Q: What does HSE06 give for ordered Ba0.5Sr0.5TiO3(001) surface (P4/mmm) (terminated by TiO2 over SrO, from the bulk band edges)?
A: The electron affinity is 4.0 eV.

Task: estimate the r²SCAN result for Cu3 O4 Sr1(001) surface (Cmmm) (terminated by half a layer of Sr over Cu3O4, from the bulk band edges).
Answer: electron affinity 1.5 eV

Task: estimate the HSE06 result for sulvanite-type copper vanadium telluride(111) surface (terminated by 3 Cu over 4 Te, from the bulk band edges).
Answer: electron affinity 4.9 eV

Q: What does r²SCAN give for Co4 Cu1 Ga1 S8(110) surface (F-43m) (terminated by 2 S over 2 Co, from the bulk band edges)?
A: The electron affinity is 5.2 eV.

Q: What does r2SCAN+rVV10 give for the (010) surface of Cu2HgSiTe3S (Cm) (ending in CuTe over HgSiTeS, from the bulk band edges)?
A: The electron affinity is 4.9 eV.

Q: What does r²SCAN give for the (010) surface of ZnBeSe2 (Pmc21) (ending in ZnSe over Be, from the bulk band edges)?
A: The electron affinity is 2.9 eV.

Q: What does HSE06 give for potassium aurate(001) surface (Pmmm) (terminated by half a layer of K over O, from the bulk band edges)?
A: The electron affinity is -0.1 eV.

Task: estimate the r²SCAN result for Gd1 P1 S1(101) surface (Pnma) (terminated by Gd over Gd and S, from the bulk band edges).
Answer: electron affinity 3.4 eV

Q: What does r²SCAN give for ordered Hg0.5Cd0.5O(100) surface (C2/m) (terminated by O over HgCd, from the bulk band edges)?
A: The electron affinity is 5.0 eV.

Q: What does HSE06 give for Al1 C1 O1 Sc1(01-12) surface (R-3m) (terminated by Al over O, from the bulk band edges)?
A: The electron affinity is 2.4 eV.

Q: What does HSE06 give for Tl2Cu(SeO4)2·6H2O(010) surface (P2_1/c) (terminated by O over H, from the bulk band edges)?
A: The electron affinity is 3.2 eV.

Q: What does r²SCAN give for Ba4 Hf1 O12 Ru3(0001) surface (R-3m) (terminated by Ru over Ba, from the bulk band edges)?
A: The electron affinity is 3.8 eV.